Calculations on AgLaOTe (P4/nmm, no. 129) with r2SCAN yield a 4d orbital population per Ag atom (occupied states) of 9.9, a DOS-weighted average of E − E<sub>VBM</sub> over occupied Ag 4d states of -4.24 eV, a 5d orbital population per La atom (occupied states) of 1.3, a DOS-weighted average of E − E<sub>VBM</sub> over occupied La 5d states of -3.81 eV, a 4f orbital population per La atom (occupied states) of 0.2 and a DOS-weighted average of E − E<sub>VBM</sub> over occupied La 4f states of -2.90 eV.